Computed values

We ran hybrid DFT (HSE06) on NaHS (P21/m) and found that its E_form is -0.76 eV/atom. In experiments on NaHS (II, R-3m), the formation enthalpy is -56.5 kcal/mol, or -0.817 eV/atom.
We ran DFT (r2SCAN) on Ti6ZnSn2 (P-62m) and found that its E_form is -0.26 eV/atom.
We ran hybrid DFT (HSE06) on Pb3ZnSe4 (Amm2) and found that its E_form is -0.56 eV/atom.
We ran DFT-LDA on BaNa2La (P4/mmm) (remark: doubtful: it includes the strain energy of another functional's geometry) and found that its E_form is 0.22 eV/atom.
We ran DFT (PBEsol) on HfRhCuSn (F-43m) and found that its E_form is -0.53 eV/atom.
We ran hybrid DFT (HSE06) on RbKNaSb (P63mc) and found that its E_form is -0.48 eV/atom.
When MnFe7N2 (I4/mmm) is calculated with PET-OMat-S (machine-learned potential) (remark: not the ground state), the E_form is -0.07 eV/atom.
When HfSnS3Te (P3m1) is calculated with SCAN+rVV10, the E_form is -0.98 eV/atom.
We ran hybrid DFT (HSE06) on GaNbO4 (F-43m) and found that its E_form is -2.45 eV/atom.
We ran WC on AuPO4 (C2/c) and found that its E_form is -1.34 eV/atom.
When MoSnS2Te2 (C2) is calculated with hybrid DFT (HSE06), the E_form is -0.19 eV/atom.
We ran hybrid DFT (HSE06) on Cs2PbZn2Se3S (Cm) and found that its E_form is -0.98 eV/atom.
When Pd3AuSn2 (P-3m1) is calculated with AM05, the E_form is -0.47 eV/atom.
We ran hybrid DFT (HSE06) on VNi5 (Cmmm) and found that its E_form is 0.01 eV/atom.
We ran DFT (r2SCAN) on TiAuB (Cmcm) and found that its E_form is -0.72 eV/atom.
When Ba2Y2Ag2SeS5 (Cm) is calculated with r2SCAN+SOC (remark: doubtful: it includes the strain energy of another functional's geometry), the E_form is -1.89 eV/atom.
We ran TM on ZrPtGe (P-6m2) and found that its E_form is -1.01 eV/atom.
We ran PET-MAD-S 1.6 (machine-learned potential) on ordered Sn0.5Ge0.5As (I-42d) (remark: doubtful: it relaxed to a cell whose proportions differ from the given one's by over 8%) and found that its E_form is 0.17 eV/atom.
We ran optB88-vdW on AuPdAgIn (Pmmm) and found that its E_form is -0.25 eV/atom.
We ran DFT (r2SCAN) on GaVO4 (P2/c) and found that its E_form is -2.29 eV/atom.
When ScTiSnN (P-6m2) is calculated with BEEF-vdW, the E_form is -1.11 eV/atom.
We ran MS2 on SrYAuSTe2 (Cmcm) (remark: doubtful: it includes the strain energy of another functional's geometry) and found that its E_form is -1.39 eV/atom.
When In5AlP4Bi2 (P3m1) is calculated with r2SCAN+D4, the E_form is -0.20 eV/atom.
When KAlTe2 (I4/mcm) is calculated with DFT-LDA, the E_form is -0.79 eV/atom.
When Sr2IrRuFe2Sn4 (C222) is calculated with hybrid DFT (HSE06) (remark: doubtful), the E_form is -0.26 eV/atom.
We ran hybrid DFT (HSE06) on MgGa2Ge2 (I4/mmm) and found that its E_form is 0.15 eV/atom.
We ran RPA@r2SCAN on Li2Mg2InGaO6 (C2) and found that its E_form is -2.40 eV/atom.
We ran DFT (r2SCAN) on YZrNb2Ge2 (P4mm) and found that its E_form is -0.73 eV/atom.
We ran rev-vdW-DF2 on LaY2Tl3S3TeSe2 (Cm) and found that its E_form is -1.49 eV/atom.
We ran hybrid DFT (HSE06) on BaCuAuF6 (C2) and found that its E_form is -2.22 eV/atom.
We ran DFT (PBEsol) on WRuRhPt (Pmmm) and found that its E_form is -0.21 eV/atom.
We ran hybrid DFT (HSE06) on K4Pb2Bi3Sb (Cm) and found that its E_form is -0.25 eV/atom.